| formula | case | functional | remark | quadrupole coupling C_Q of ¹⁷O [MHz] |
|---|---|---|---|---|
| a-InGaZnO4 at a low density of 5.24 g/cm³ | O atom (bonded to 1 In and 2 Ga; 3.63 Å from the defect) at an O vacancy holding two H (charge 0; as two H on metals; the missing O was bonded to 2 Ga and 2 Zn; nearest metals Ga at 1.8 Å, Zn at 2.1 Å, Ga at 2.7 Å, Zn at 2.7 Å and Zn at 3.6 Å) | LAK on r²SCAN geometries | such values missed their lab check; a learned potential made the glass; includes a lasting rearrangement of the glass | 4.63 |